First-principles data

At the LAK level, Fr3KBr2Cl2 [#65] shows an energy of mixing ΔE_mix (reference states: Fr3KBr4 and Fr3KCl4, both in space group Cmmm) of 1.195 meV atom⁻¹.